Calculated properties

Calculations on a surface Ta atom (bonded to H and 10 Ta; level with the adsorbate-free surface's top heavy atom) beside reacted AlMe2Cl (split into C2H5Al (on Ta), H (on Ta) and Cl (on Ta)) on Ta(110) (clean surface) (coverage = 0.81/nm2) with RPBE ΔSCF on r2SCAN+rVV10 geometries (remark: its lab check passed, but had no case like this; other products may be lower) yield a Ta 4f7/2 core-level binding energy relative to E_F (calibrated against one experimental peak) of 21.84 eV and a Ta 4f7/2 chemical shift referenced to the substrate's own Ta 4f7/2 line of 0.28 eV.

Calculations on a surface Ta atom (bonded to 5 O, and to O of the adsorbate; 3.7 Å below the adsorbate-free surface's top heavy atom) beside intact adsorbed acetic acid on amorphous Ta2O5 with 4.7 OH per nm² (coverage 0.79 per nm²) with HSE06 ΔSCF on r2SCAN+rVV10 geometries (remark: its lab check passed, but had no case like this; one small patch, and a learned potential made the glass; the surface is metastable, as it has a lower form; its calibration, in a metal, may not carry over; at best metastable, as a reacted form is lower; less sure for a transition metal in a compound) yield an E_B(Ta 4f7/2) (adsorbate-free surface E_vac = 0, calibrated to one experimental line) of 31.02 eV.

With PBEsol ΔSCF on r2SCAN+rVV10 geometries, we obtain for a surface Ta atom (bonded to 5 N, and to F of the adsorbate; 0.5 Å below the adsorbate-free surface's top heavy atom) beside reacted CF (split into C (on N and Ta) and F (on Ta)) on uncovered, distorted (100) face of TaN in its cubic phase (coverage = 0.65/nm2) (remark: its lab check passed, but had no case like this; the thin slab distorts; the surface is metastable, as it has a lower form; the slab is probably too thin, so it may be 0.4 eV off; its calibration, in a metal, may not carry over; other products may be lower) a Ta 4f7/2 core-level binding energy relative to E_F (calibrated against one experimental peak) of 24.15 eV.

With r2SCAN ΔSCF on r2SCAN+rVV10 geometries, we obtain for a Ta atom (in C10H30N5Ta; bonded to 5 N, and to O of the surface) of reacted Ta(NMe2)5 (split into C8H24N4Ta (on Hf and O) and C2H6N (on Hf)) on clean m-HfO2(001) (coverage = 0.95/nm2) (remark: its lab check passed, but had no case like this; the surface is metastable, as it has a lower form; includes a rearrangement of the slab; its calibration, in a metal, may not carry over; other products may be lower; less sure for a transition metal in a compound) an E_B(Ta 4f7/2) (adsorbate-free surface E_vac = 0, calibrated to one experimental line) of 30.68 eV.

Calculations on a Ta atom (in C12H29N3Ta; bonded to 3 N, and to 3 O of the surface) of the adsorbed product of the step O-H* + Ta(NtBu)(NEt2)3 → O-Ta(NtBu)(NEt2)2* + HNEt2 on hydroxylated (0001) surface of α-Al2O3 with a bridging OH density of 15.3 nm⁻² (coverage = 0.73/nm2) with r2SCAN ΔSCF on r2SCAN+rVV10 geometries (remark: its lab check passed, but had no case like this; its calibration, in a metal, may not carry over; the product may have lower forms; less sure for a transition metal in a compound) yield an E_B(Ta 4f7/2) (adsorbate-free surface E_vac = 0, calibrated to one experimental line) of 28.30 eV.

With HSE06 ΔSCF on r2SCAN+rVV10 geometries, we obtain for a Ta atom (in C6H18N3Ta; bonded to 3 N, and to 3 O of the surface) of the adsorbed product of the step O-H* + O-Ta(NMe2)4* → (O)2Ta(NMe2)3* + HNMe2 (earlier: Ta(NMe2)5 binds at O-H and loses NMe2 as HNMe2) on hydroxylated (0001) surface of hexagonal La2O3 with 10.0 OH groups per nm² (coverage = 0.83/nm2) (remark: its lab check passed, but had no case like this; one of several forms of this termination; the surface is metastable, as it has a lower form; its calibration, in a metal, may not carry over; the product may have lower forms; a little less sure, as it converged slowly; less sure for a transition metal in a compound) an E_B(Ta 4f7/2) (adsorbate-free surface E_vac = 0, calibrated to one experimental line) of 28.13 eV.